Calculated properties

| Compound | Space group | Case | Theory | Result |
|---|---|---|---|---|
| CaScS2 | R-3m | Mg substituting for Ca, 1 in 7 | HSE06 | N(E) within ~0.4 eV of EF 0.343 states/eV per atom |
| Sc2SbTe | P63/mmc | - | PBEsol | volume 24.5 Å³ per atom |
| ZnPtRhHf | I-4m2, no. 119 | - | PBEsol | N(E) within ~0.4 eV of EF 0.296 states/eV per atom |
| Pb3Li8 | C2/m, no. 12 | (1 1 0) surface plane, 8.1 Å thick | PBEsol | work function φ 3.78 eV |